DFT-PBEsol run on ScHfNi, film with its surfaces parallel to the (001) planes, with a thickness of about 8 Å, orientation given in the ordered crystal's own axes finished: workfunction = 3.13 eV
DFT-r2SCAN run on ThSe in Pm-3m, (110) surface, 5.1 Å film finished: mean NN distance = 3.048 Å, slab thickness between the outermost nuclei = 2.496 Å, minimum nearest-neighbour distance = 3.048 Å
DFT-PBEsol run on Au5CuBi4 in I4 finished: lattice parameter a = 8.590 Å, lattice parameter c = 5.951 Å, crystallographic density Dx = 14.25 g/cm^3, mean NN distance = 2.749 Å, minimum nearest-neighbour distance = 2.631 Å
DFT-PBEsol run on AuGaSe2 in P4_2/m finished: formation enthalpy = -0.31 eV/atom